Simulation summary

formula, space group, system, theory, remark, isotropic ¹¹⁵In hyperfine coupling a [MHz], axial ¹¹⁵In hyperfine coupling b (A∥ = a + 2b) [MHz]
bixbyite In2O3, Ia-3, "Sn on In's site next to interstitial O, charge 0, spin 1/2, on the In site with 6 O at a mean 2.19 Å, about C1 symmetry, nucleus: In with 6 O at 2.12 to 2.28 Å, 2.53 Å from the atom with the most spin", PBEsol on HSE06 geometries, this charge is never the stable one; the isotropic part lacks core polarization, -63.3, 3.66